## ordered W0.5Mo0.5O3 [P4/mmm]
DFT (PBE) results
formation energy: -2.0 eV per atom

## Sr2BiTaO6 [P4/mmm]
DFT (PBEsol) results
remark: doubtful: it includes the strain energy of another functional's geometry
formation energy: -2.4 eV per atom